CrNi2Rh (P4/mmm, tetragonal) | r2SCAN meta-GGA | mean net atomic charge of Cr from Bader analysis: 0.91 e | mean net atomic charge of Ni from Bader analysis: -0.14 e | mean net atomic charge of Rh from Bader analysis: -0.63 e
MnNb2Te6 (C2/m, monoclinic) | r2SCAN+rVV10 | mean net atomic charge of Mn from Bader analysis: 0.83 e | mean net atomic charge of Nb from Bader analysis: 1.12 e | mean net atomic charge of Te from Bader analysis: -0.51 e
Ba2Pd4GaSn3 (P-4m2, tetragonal) | r2SCAN meta-GGA | mean net atomic charge of Ba from Bader analysis: 1.28 e | mean net atomic charge of Pd from Bader analysis: -0.82 e | mean net atomic charge of Ga from Bader analysis: 0.18 e | mean net atomic charge of Sn from Bader analysis: 0.18 e
TaSe (R-3m, rhombohedral) | r2SCAN+rVV10 | mean net atomic charge of Ta from Bader analysis: 0.77 e | mean net atomic charge of Se from Bader analysis: -0.77 e
BaSrMgAsP (Cmc21, orthorhombic) | r2SCAN+rVV10 | mean net atomic charge of Ba from Bader analysis: 1.25 e | mean net atomic charge of Sr from Bader analysis: 1.43 e | mean net atomic charge of Mg from Bader analysis: 1.55 e | mean net atomic charge of As from Bader analysis: -2.05 e | mean net atomic charge of P from Bader analysis: -2.19 e
MgAg9Ga2 (P4/mmm) | r2SCAN meta-GGA | mean net atomic charge of Mg from Bader analysis: 1.57 e | mean net atomic charge of Ag from Bader analysis: -0.23 e | mean net atomic charge of Ga from Bader analysis: 0.25 e
RbAcSiSe4 (P21/m, monoclinic) | r2SCAN+rVV10 | mean net atomic charge of Rb from Bader analysis: 0.83 e | mean net atomic charge of Ac from Bader analysis: 2.03 e | mean net atomic charge of Si from Bader analysis: 2.25 e | mean net atomic charge of Se from Bader analysis: -1.28 e
RbLiSnTe2 (C2/m) | r2SCAN+rVV10 | mean net atomic charge of Rb from Bader analysis: 0.80 e | mean net atomic charge of Li from Bader analysis: 0.87 e | mean net atomic charge of Sn from Bader analysis: 0.50 e | mean net atomic charge of Te from Bader analysis: -1.09 e
Nb7Fe3B8 (P6/mmm, hexagonal) | r2SCAN meta-GGA | mean net atomic charge of Nb from Bader analysis: 1.28 e | mean net atomic charge of Fe from Bader analysis: -0.08 e | mean net atomic charge of B from Bader analysis: -1.09 e
SrAcAgTe3 (P21/m, monoclinic) | r2SCAN+rVV10 | mean net atomic charge of Ag from Bader analysis: 0.04 e | mean net atomic charge of Sr from Bader analysis: 1.51 e | mean net atomic charge of Ac from Bader analysis: 1.89 e | mean net atomic charge of Te from Bader analysis: -1.15 e
C9H11MnN9O2 (C2/c, monoclinic) | r2SCAN+rVV10 | mean net atomic charge of Mn from Bader analysis: 1.52 e | mean net atomic charge of C from Bader analysis: 0.26 e | mean net atomic charge of O from Bader analysis: -0.76 e | mean net atomic charge of N from Bader analysis: -0.48 e | mean net atomic charge of H from Bader analysis: 0.17 e
Ni2GaAl3 (P-4m2, tetragonal) | r2SCAN meta-GGA | mean net atomic charge of Ni from Bader analysis: -2.56 e | mean net atomic charge of Ga from Bader analysis: 0.03 e | mean net atomic charge of Al from Bader analysis: 1.70 e
CaYPt2In4 (Amm2, orthorhombic) | r2SCAN meta-GGA | mean net atomic charge of Ca from Bader analysis: 1.39 e | mean net atomic charge of Y from Bader analysis: 1.71 e | mean net atomic charge of Pt from Bader analysis: -1.67 e | mean net atomic charge of In from Bader analysis: 0.06 e
Er5Ge3C (P63/mcm, hexagonal) | r2SCAN meta-GGA | mean net atomic charge of Er from Bader analysis: 1.56 e | mean net atomic charge of Ge from Bader analysis: -1.91 e | mean net atomic charge of C from Bader analysis: -2.07 e
La2RhIr3As4 (P-4m2, tetragonal) | r2SCAN meta-GGA | mean net atomic charge of La from Bader analysis: 1.61 e | mean net atomic charge of Rh from Bader analysis: -0.34 e | mean net atomic charge of Ir from Bader analysis: -0.78 e | mean net atomic charge of As from Bader analysis: -0.14 e
La2Pt4GaSn3 (P-4m2, tetragonal) | r2SCAN meta-GGA | mean net atomic charge of La from Bader analysis: 1.66 e | mean net atomic charge of Pt from Bader analysis: -1.31 e | mean net atomic charge of Ga from Bader analysis: 0.39 e | mean net atomic charge of Sn from Bader analysis: 0.51 e
Ru2TiGe (P4/mmm) | r2SCAN meta-GGA | mean net atomic charge of Ru from Bader analysis: -0.80 e | mean net atomic charge of Ti from Bader analysis: 1.47 e | mean net atomic charge of Ge from Bader analysis: 0.13 e
La4CoInBi (Cmcm, orthorhombic) | r2SCAN meta-GGA | mean net atomic charge of La from Bader analysis: 1.21 e | mean net atomic charge of Co from Bader analysis: -1.33 e | mean net atomic charge of In from Bader analysis: -1.77 e | mean net atomic charge of Bi from Bader analysis: -1.73 e
LaMg2Ni3 (P6/mmm, hexagonal) | r2SCAN meta-GGA | mean net atomic charge of La from Bader analysis: 1.13 e | mean net atomic charge of Mg from Bader analysis: 1.45 e | mean net atomic charge of Ni from Bader analysis: -1.34 e
Rb3MnCl7 (P4/mbm) | r2SCAN+U+rVV10 | mean net atomic charge of Rb from Bader analysis: 0.88 e | mean net atomic charge of Mn from Bader analysis: 1.67 e | mean net atomic charge of Cl from Bader analysis: -0.61 e
defect pyrochlore silver antimonate | r2SCAN meta-GGA | mean net atomic charge of Ag from Bader analysis: 0.69 e | mean net atomic charge of Sb from Bader analysis: 3.13 e | mean net atomic charge of O from Bader analysis: -1.28 e
Ag6InGa (P4/mmm, tetragonal) | r2SCAN meta-GGA | mean net atomic charge of Ag from Bader analysis: -0.11 e | mean net atomic charge of In from Bader analysis: 0.44 e | mean net atomic charge of Ga from Bader analysis: 0.25 e
Li2Pb3ZrSe6 (C2/m, monoclinic) | r2SCAN+rVV10 | mean net atomic charge of Li from Bader analysis: 0.91 e | mean net atomic charge of Pb from Bader analysis: 0.96 e | mean net atomic charge of Zr from Bader analysis: 2.05 e | mean net atomic charge of Se from Bader analysis: -1.12 e
AcAlOsO6 (P312, trigonal) | r2SCAN meta-GGA | mean net atomic charge of Al from Bader analysis: 2.59 e | mean net atomic charge of Ac from Bader analysis: 2.43 e | mean net atomic charge of Os from Bader analysis: 2.56 e | mean net atomic charge of O from Bader analysis: -1.26 e
CsTl2Br2Cl (I4/mmm, tetragonal) | r2SCAN+rVV10 | mean net atomic charge of Cs from Bader analysis: 0.84 e | mean net atomic charge of Tl from Bader analysis: 0.68 e | mean net atomic charge of Br from Bader analysis: -0.70 e | mean net atomic charge of Cl from Bader analysis: -0.81 e
La2PuO6 (Immm, orthorhombic) | r2SCAN+U | mean net atomic charge of La from Bader analysis: 2.17 e | mean net atomic charge of Pu from Bader analysis: 2.69 e | mean net atomic charge of O from Bader analysis: -1.17 e
DyPt2Si2 (P4/nmm, tetragonal) | r2SCAN meta-GGA | mean net atomic charge of Dy from Bader analysis: 1.73 e | mean net atomic charge of Pt from Bader analysis: -1.86 e | mean net atomic charge of Si from Bader analysis: 1.00 e
Na2TlAgBr6 (R3, rhombohedral) | r2SCAN+rVV10 | mean net atomic charge of Na from Bader analysis: 0.87 e | mean net atomic charge of Tl from Bader analysis: 1.12 e | mean net atomic charge of Ag from Bader analysis: 0.57 e | mean net atomic charge of Br from Bader analysis: -0.57 e
La3BiTe6 (Cmc21) | r2SCAN+rVV10 | mean net atomic charge of La from Bader analysis: 1.73 e | mean net atomic charge of Bi from Bader analysis: 0.76 e | mean net atomic charge of Te from Bader analysis: -0.99 e
Sr3Ni4Zn4 (I-43m, cubic) | r2SCAN meta-GGA | mean net atomic charge of Sr from Bader analysis: 1.29 e | mean net atomic charge of Ni from Bader analysis: -0.55 e | mean net atomic charge of Zn from Bader analysis: -0.42 e
La2Mg2Co (P4/mmm, tetragonal) | r2SCAN meta-GGA | mean net atomic charge of La from Bader analysis: 0.89 e | mean net atomic charge of Mg from Bader analysis: 0.25 e | mean net atomic charge of Co from Bader analysis: -2.28 e
tin arsenide (SnAs) (I4mm, tetragonal) | r2SCAN+rVV10 | mean net atomic charge of Sn from Bader analysis: 0.72 e | mean net atomic charge of As from Bader analysis: -0.72 e